Crystal, Space group, Theory, Remark, Mixing energy relative to MgPb2Sn2Te5 and ZnPb2Sn2Te5 in the R3m structure [meV atom⁻¹]
MgZnPb4Sn4Te10, Pm, DFT-PBEsol, doubtful: the cell and its end members may not have kept one structure, 15.57